DFT results

- Pu5Ru3 (I4/mcm): r²SCAN Drude plasma frequency 1.93 eV, rms Fermi velocity ⟨v_F²⟩^(1/2) 1.40 ×10⁵ m/s, λ × ρ0 24.8 ×10⁻¹⁶ Ω m², current spin polarization -45 %
- Y3PdAl3Ge2 (No. 189): r²SCAN absorptive part of the interband relative permittivity at 0.5 eV 38, absorptive part of the interband relative permittivity at 0.75 eV 11, absorptive part of the interband relative permittivity at 1 eV 13, absorptive part of the interband relative permittivity at 1.25 eV 23, absorptive part of the interband relative permittivity at 1.5 eV 23, absorptive part of the interband relative permittivity at 2 eV 21
- Cu2MoSe4 (No. 111): r2SCAN+rVV10 atomic volume 23.7 A^3/atom
- K2S2O8 (P-1): r²SCAN electron mass 15° off the c-axis 16 m₀, effective electron mass at 12° to the b* axis 34 m₀
- Ba2ZnPN (No. 11): r2SCAN+rVV10 shifted to the HSE06 gap n(0) 2.75, high-frequency dielectric constant 7.55, 589 nm refractive index 3.48, Δn (long-wavelength limit) 0.354, birefringence value (Δn) at λ = 589 nm 0.503, photon energy at which the direct absorption coefficient reaches 1 μm⁻¹ 1.77 eV
- Ba2FeInO6 (No. 123): r2SCAN+U Drude plasma frequency 2.58 eV, rms Fermi velocity ⟨v_F²⟩^(1/2) 2.68 ×10⁵ m/s, λ × ρ0 25.6 ×10⁻¹⁶ Ω m², ωp,min 0.92 eV, Drude plasma energy (maximum over directions) 3.10 eV, figure of merit ρλ along the optimal transport axis 19.1 ×10⁻¹⁶ Ω m²
- Cs3GdO3 (No. 12): HSE calculated direct band gap 3.57 eV
- La3Y3Al22 (No. 8): r²SCAN Drude plasma frequency 3.43 eV, rms Fermi velocity ⟨v_F²⟩^(1/2) 5.69 ×10⁵ m/s, λ × ρ0 26.7 ×10⁻¹⁶ Ω m², ωp,min 3.30 eV, Drude plasma energy (maximum over directions) 3.50 eV, figure of merit ρλ along the optimal transport axis 24.6 ×10⁻¹⁶ Ω m²
- Ba2IrO4 (No. 14): r2SCAN shifted to the HSE06 gap n(0) 2.13, high-frequency dielectric constant 4.52, 589 nm refractive index 2.27, Δn (long-wavelength limit) 0.177, birefringence value (Δn) at λ = 589 nm 0.241, photon energy at which the direct absorption coefficient reaches 1 μm⁻¹ 2.33 eV
- Mg4Ag2In5 (P2/m): r²SCAN free-carrier plasma energy without interband screening 6.39 eV, minimum unscreened ħω_p over polarizations 5.65 eV, energy of the lowest-lying plasmon 10.75 eV, −ε′/ε″ (633 nm) 1.8, solar absorptance αs (opaque) 15 %, daylight transmittance of a 10 nm film 18 %
- PdAg2F (P-6m2): r²SCAN absorptive part of the interband relative permittivity at 3 eV 6.3, absorptive part of the interband relative permittivity at 5 eV 5.4
- Cu3GeSeS3 (Cm): r²SCAN stiffness coefficient c11 135 GPa, stiffness coefficient c12 44.5 GPa, stiffness coefficient c13 69.4 GPa, stiffness coefficient c22 129 GPa, stiffness coefficient c23 71.2 GPa, stiffness coefficient c33 111 GPa
- LiAlBr4 (No. 82): r2SCAN+rVV10 shifted to the HSE06 gap n(0) 1.74, high-frequency dielectric constant 3.02, 589 nm refractive index 1.77, Δn (long-wavelength limit) 0.001, birefringence value (Δn) at λ = 589 nm 0.001, Abbe coefficient 38
- SrYGa3 (No. 63): r²SCAN color coordinate L* 73, CIELAB a* (+ red, − green) 3, b* (CIELAB color) 6, CIELAB chroma C* 7
- CaNiF6 (No. 148): r2SCAN+U basal-plane hole effective mass 7.0 m₀, hole effective mass along c 4.8 m₀
- KBaHg4 (Imm2): r²SCAN K 3p orbital occupancy per atom 6.0, occupied K 3p band center relative to the Fermi level -15.29 eV, Ba 5p orbital occupancy per atom 6.0, occupied Ba 5p band center relative to the Fermi level -14.50 eV, Hg 5d orbital occupancy per atom 10, occupied Hg 5d band center relative to the Fermi level -7.54 eV
- Nb4SiC2 (Cmcm): r²SCAN reflectance at 450 nm 50 %, reflectance at 550 nm 57 %, reflectance at 633 nm 59 %, reflectance at 650 nm 59 %
- La2Ru2Ga2B (C2/m): r²SCAN (remark: metallic, and in good metals electrons carry most of the heat) Pugh's ductility index (B/G) 2.96, longitudinal elastic wave velocity (vl) 3.88 km/s, transverse sound velocity 1.87 km/s, average sound velocity 2.10 km/s, Debye temperature TD 231 K, minimum phonon thermal conductivity 0.58 W m-1 K-1
- Sc3InO (No. 63): r²SCAN compression modulus 99 GPa
- Hf3Mo2Au (No. 123): r²SCAN reflectance at 450 nm 44 %, reflectance at 550 nm 43 %, reflectance at 633 nm 53 %, reflectance at 650 nm 54 %
- CeVOTe2 (C2/m): r²SCAN shear modulus G 34.0 GPa, elastic modulus 86.7 GPa, transverse contraction ratio 0.27, ρ 6.79 g/cc, incompressibility K 61.5 GPa, universal elastic anisotropy index 0.84
- Y4BiAs2Se (P2/m): r2SCAN+rVV10 Y 4d orbital occupancy per atom 2.0, Bi 6s orbital occupancy per atom 1.6, occupied Bi 6s band center relative to the Fermi level -11.27 eV, Bi 6p orbital occupancy per atom 3.8, occupied Bi 6p band center relative to the Fermi level -2.63 eV, As 4s orbital occupancy per atom 1.5
- C12H12N2O8S (P-1): r2SCAN+rVV10 ΔHf -0.52 eV/atom
- Li2VBr2Cl2 (Cmmm): r2SCAN+U shifted to the HSE06 gap photon energy at which the direct absorption coefficient reaches 1 μm⁻¹ 4.34 eV, calculated onset–gap separation (E_onset − E_gap) 0.02 eV, photon energy at which the direct absorption coefficient reaches 10 μm⁻¹ 5.64 eV, direct contribution to the absorption coefficient at 589 nm 0.00 per μm, ideal solar conversion efficiency of a 0.5 micron thick PV cell without phonon-assisted absorption 0.0 %